DFT results

hexagonal HfZr2 (P6/mmm, #191)
functional: r2SCAN+D3(BJ)-ATM
formation energy: -0.05 eV per atom

monoclinic CuCdGaS3 (Cm, #8)
functional: SevenNet-l3i5 (machine-learned potential)
formation energy: -0.58 eV per atom

hexagonal Mg3La3Zn2Al (P-62m, #189)
functional: HSE06
formation energy: -0.31 eV per atom

tetragonal Ca3Pt2Au (P4/mmm, #123)
functional: LDA
remark: doubtful: it includes the strain energy of another functional's geometry
formation energy: -0.86 eV per atom

rhombohedral ordered Cd0.6Mg0.4S0.2Te0.8 (R3m, #160)
functional: SevenNet-l3i5 (machine-learned potential)
formation energy: -0.67 eV per atom

monoclinic SnZn4Te2Se3 (Cm, #8)
functional: rev-vdW-DF2
formation energy: -0.47 eV per atom

tetragonal Ga5N4As (I-4m2, #119)
functional: PBEsol
formation energy: -0.34 eV per atom

tetragonal BaCdIn3 (I4mm, #107)
functional: PBEsol
formation energy: -0.40 eV per atom